Simulation summary

C$_2$NbSb, 2D form, -2.4% in-plane uniaxial strain perpendicular to the shortest lattice vector / DFT-LDA / orientationally averaged effective hole mass (harmonic average): 0.586 mₑ
O$_7$TaY$_3$ in Cmcm, +2% equibiaxial strain in (001), other strain components zero / DFT (PBE) / orientationally averaged effective hole mass (harmonic average): 1.711 mₑ / mean biaxial stress (tension positive): 6.359 GPa
Al$_3$As$_2$P in Imm2 / WC / orientationally averaged effective hole mass (harmonic average): 0.270 mₑ
Ge$_4$NiPt$_3$Ti$_4$ in R3m, ε$_{biax}$ = -1.5% in the (0001) plane / r2SCAN meta-GGA / orientationally averaged effective hole mass (harmonic average): 0.737 mₑ / E$_{strained}$ − E$_{unstrained}$: 7.692 meV atom⁻¹ / mean biaxial stress (tension positive): -4.768 GPa
ordered GeHf$_{0.5}$Ti$_{0.5}$O$_3$ in Fm-3m / r2SCAN meta-GGA (remark: doubtful) / orientationally averaged effective hole mass (harmonic average): 1.530 mₑ
Ga4B3P7 in Cm, +3% uniaxial strain along [001], other dimensions held / GLLB-SC / orientationally averaged effective hole mass (harmonic average): 0.286 mₑ
RbBSe3 in P21/c, +1.6% biaxial strain in the (100) plane / DFT (PBEsol) / orientationally averaged effective hole mass (harmonic average): 1.161 mₑ / E$_{strained}$ − E$_{unstrained}$: 1.288 meV atom⁻¹ / mean biaxial stress (tension positive): 0.659 GPa
Al3As2Sb in Imm2 / r2SCAN meta-GGA (remark: doubtful) / orientationally averaged effective hole mass (harmonic average): 0.238 mₑ
CuAlSn2P4 in I-4 / DFT (PBEsol) / orientationally averaged effective hole mass (harmonic average): 0.149 mₑ
SnHfO4 in P-421m / WC / orientationally averaged effective hole mass (harmonic average): 1.774 mₑ
ordered GaSe$_{0.75}$S$_{0.25}$ in P3m1, ε$_{biax}$ = -1% in the (0001) plane / PBE+D3(BJ) / orientationally averaged effective hole mass (harmonic average): 0.281 mₑ / E$_{strained}$ − E$_{unstrained}$: 1.976 meV atom⁻¹ / mean biaxial stress (tension positive): -1.211 GPa
O$_6$PbSnSrZr in F-43m / rVV10 (remark: doubtful) / orientationally averaged effective hole mass (harmonic average): 1.494 mₑ
SrBaTi2O6 in P4/mmm / r2SCAN meta-GGA (remark: doubtful) / orientationally averaged effective hole mass (harmonic average): 1.178 mₑ
ordered YIn$_{0.5}$Ga$_{0.5}$O$_3$ in P-6m2, uniaxially strained by +2% along [11-20] / DFT-LDA / orientationally averaged effective hole mass (harmonic average): 1.116 mₑ
BaHfO$_6$PbSr in F-43m, using the BaSrHfTiO$_6$ cell parameters / r2SCAN meta-GGA (remark: doubtful) / orientationally averaged effective hole mass (harmonic average): 0.618 mₑ
ordered Sr$_{0.5}$Ca$_{0.5}$O in Pnma / r2SCAN+D3(BJ) / orientationally averaged effective hole mass (harmonic average): 1.387 mₑ
GeSi2O6 in C2, -0.8% biaxial strain in the (100) plane / DFT (PBEsol) (remark: doubtful) / orientationally averaged effective hole mass (harmonic average): 3.342 mₑ
SrZnAsF in P4/nmm / PBE+D4 / orientationally averaged effective hole mass (harmonic average): 0.348 mₑ
calcium peroxide in I4/mmm / DFT (PBE) (remark: doubtful) / orientationally averaged effective hole mass (harmonic average): 1.877 mₑ
ZnV2O6 in C2, +1.6% biaxial strain in the (001) plane / DFT (PBE) (remark: doubtful: this method may have relaxed the cell to another structure than the given one) / orientationally averaged effective hole mass (harmonic average): 2.260 mₑ / E$_{strained}$ − E$_{unstrained}$: 1.963 meV atom⁻¹ / mean biaxial stress (tension positive): 1.427 GPa
ordered CuI$_{0.25}$Cl$_{0.75}$ in P-43m, ε$_{biax}$ = -3% in the (111) plane / GLLB-SC / orientationally averaged effective hole mass (harmonic average): 0.892 mₑ
La$_8$O$_8$STe$_3$ in P4/mmm / DFT (PBEsol) (remark: doubtful) / orientationally averaged effective hole mass (harmonic average): 0.549 mₑ
Cs3TiF7 in P4/mbm, +2.4% biaxial strain in the (001) plane, other dimensions held / DFT (PBE) (remark: doubtful) / orientationally averaged effective hole mass (harmonic average): 3.629 mₑ
BGaN$_4$Y$_2$ in P3m1 / DFT (PBE) / orientationally averaged effective hole mass (harmonic average): 1.816 mₑ
Al6PAs2Sb3 in Pm / DFT (PBE) / orientationally averaged effective hole mass (harmonic average): 0.229 mₑ
titanium dioxide in Fd-3m, ε$_{biax}$ = -0.75% in the (110) plane / GLLB-SC (remark: doubtful) / orientationally averaged effective hole mass (harmonic average): 1.752 mₑ; vs experimental value: unstrained TiO2 (anatase, I41/amd): hole mass = 0.8 m_e (298 K)
PdSe2, sheet / DFT (PBEsol) / orientationally averaged effective hole mass (harmonic average): 1.029 mₑ / mean in-plane stiffness (2D Young's modulus): 48.44 N/m
SnSi2O6 in C222, +3% biaxial strain in the (100) plane, other dimensions held / r2SCAN meta-GGA (remark: doubtful) / orientationally averaged effective hole mass (harmonic average): 2.359 mₑ
2H-silicon carbide, uniaxially strained by -1% along [0001] / WC / orientationally averaged effective hole mass (harmonic average): 0.615 mₑ / E$_{strained}$ − E$_{unstrained}$: 1.798 meV atom⁻¹ / tension-positive uniaxial stress: -5.424 GPa; vs experimental value: unstrained SiC (6H, P63mc): hole mass = 1 m_e (single overall value)
ordered SrTi$_{0.5}$Zr$_{0.5}$O$_3$ in P4/mmm, using the Ca$_2$TiZrO$_6$ cell parameters / DFT (PBEsol) (remark: doubtful) / orientationally averaged effective hole mass (harmonic average): 1.248 mₑ
cotunnite (PbCl2) in Pnma / DFT-LDA / orientationally averaged effective hole mass (harmonic average): 2.027 mₑ
ordered MoS$_{1.5}$Te$_{0.5}$ in Imm2, uniaxially strained by +0.8% along [100] / DFT-LDA / orientationally averaged effective hole mass (harmonic average): 2.506 mₑ